{"formula": "TaCo4Ag", "sg": "F-43m", "case": "Cu substituting for Ag, 1 in 4", "xc": "PBEsol+DMFT", "largest long-lived d-shell local moment in the paramagnetic state [μB]": 0.445, "maximum equal-time d-shell moment [μB]": 1.494}
{"formula": "Cs2MnBr6", "sg": "Fm-3m, no. 225", "xc": "PBEsol+DMFT", "largest long-lived d-shell local moment in the paramagnetic state [μB]": 3.437, "maximum equal-time d-shell moment [μB]": 3.639}
{"formula": "MnRuNiGa", "sg": "F-43m, no. 216", "case": "neutral Mn-on-Ga antisite (MnGa), 32-site supercell", "xc": "PBEsol+DMFT", "largest long-lived d-shell local moment in the paramagnetic state [μB]": 3.629, "maximum equal-time d-shell moment [μB]": 3.791}
{"formula": "Sc2RuNi", "sg": "Fm-3m, no. 225", "xc": "PBEsol+DMFT", "largest long-lived d-shell local moment in the paramagnetic state [μB]": 0.088, "maximum equal-time d-shell moment [μB]": 1.415, "quasi-particle mass in units of the bare band mass": 1.205}
{"formula": "Ti2Co3Al", "sg": "P4/mmm, no. 123", "xc": "PBEsol+DMFT", "largest long-lived d-shell local moment in the paramagnetic state [μB]": 0.566, "maximum equal-time d-shell moment [μB]": 1.605}
{"formula": "TiFe2Ga", "sg": "Fm-3m, no. 225", "case": "neutral Ga vacancy (VGa), 32-site supercell", "xc": "PBEsol+DMFT", "largest long-lived d-shell local moment in the paramagnetic state [μB]": 1.195, "maximum equal-time d-shell moment [μB]": 2.066}
{"formula": "Ta3V2CN4", "sg": "P-6m2, no. 187", "xc": "PBEsol+DMFT", "largest long-lived d-shell local moment in the paramagnetic state [μB]": 0.217, "maximum equal-time d-shell moment [μB]": 1.730}
{"formula": "MnFe2Al", "sg": "I4/mmm, no. 139", "case": "As replacing Al (AsAl), 1 out of 8", "xc": "PBEsol+DMFT", "largest long-lived d-shell local moment in the paramagnetic state [μB]": 2.696, "maximum equal-time d-shell moment [μB]": 3.093}
{"formula": "VMn2Zn", "sg": "P4/mmm", "case": "(110) surface, 8.2 Å film", "xc": "PBEsol+DMFT", "largest long-lived d-shell local moment in the paramagnetic state [μB]": 2.432, "maximum equal-time d-shell moment [μB]": 2.952}
{"formula": "ScHfRhCo", "sg": "F-43m, no. 216", "case": "Ir replacing Rh (IrRh), 1 out of 8", "xc": "PBEsol+DMFT", "largest long-lived d-shell local moment in the paramagnetic state [μB]": 0.515, "maximum equal-time d-shell moment [μB]": 1.494}
{"formula": "CoNi5PdSb", "sg": "I2_12_12_1, no. 24", "xc": "PBEsol+DMFT", "largest long-lived d-shell local moment in the paramagnetic state [μB]": 1.596, "maximum equal-time d-shell moment [μB]": 1.867}
{"formula": "CoSn", "case": "(10-10)-oriented film, ~10 Å thick, outermost Sn replaced by Si", "xc": "PBEsol+DMFT", "largest long-lived d-shell local moment in the paramagnetic state [μB]": 0.395, "maximum equal-time d-shell moment [μB]": 1.408, "quasi-particle mass in units of the bare band mass": 1.869}